Simulation summary

Calculations on Mg on Zr's site next to a vacancy of O in monoclinic ZrO2 (P21/c) (charge +1, spin 1/2, on the O site with 3 Zr at a mean 2.09 Å, about C1 symmetry, nucleus: Zr with 7 O at 2.04 to 2.28 Å, 4.64 Å from the atom with the most spin) with r2SCAN on HSE06 geometries (remark: this charge is never the stable one) yield a quadrupole coupling eQVzz/h of ⁹¹Zr of -24.3 MHz and a net spin on the atom (in its Voronoi cell) of 0.002 electrons.